Calculated properties

formula & space group & system & theory & remark & electronic DOS in a window of about ±0.4 eV centered on the Fermi energy [states/eV per atom] \\
\hline
NbWS2Te2 & Pm & - & optB88-vdW & doubtful & 0.489 \\
Ba$_2$LaCu$_2$TlO$_7$ & #25 & neutral missing O atom ($\mathrm{v_{O}}$) (site 4 of 4), 26-atom supercell & r2SCAN meta-GGA & - & 0.197 \\
ordered Zr$_{0.5}$Ti$_{0.5}$GeSi & #3 & - & GGA-PBEsol & - & 0.376 \\
SnSi$_3$CGe$_3$ & #160 & neutral antisite Si on the C sublattice ($\mathrm{Si_{C}}$), 32-atom supercell & r2SCAN meta-GGA & - & 0.038 \\
CoCuSi4 & R-3m & Ag substituting for Cu, 1 in 4 & GGA-PBE & - & 0.291 \\
YCuAs$_2$ & #129 & Si dopant on an As site ($\mathrm{Si_{As}}$) (4-fold site), 1 of 16 replaced & GGA-PBE & - & 0.291 \\
SrHfSe$_6$ & - & two-dimensional structure & r2SCAN meta-GGA & doubtful & 0.315 \\
LiZn & P4/mmm & neutral Li vacancy, 32-atom cell & revPBE & - & 0.313 \\
TaWS$_2$Se$_2$ & #187 & - & r²SCAN+SOC & - & 0.349 \\
Co$_3$S$_4$ & #141 & neutral S self-interstitial ($\mathrm{S_{i}}$), 28-atom supercell & GGA-PBEsol & - & 0.527 \\
HfTi$_2$N$_3$ & #71 & - & DFT-LDA & - & 0.417 \\
W$_6$Re & #2 & Cr dopant on a Re site ($\mathrm{Cr_{Re}}$), 1 of 4 replaced & GGA-PBEsol & - & 0.633 \\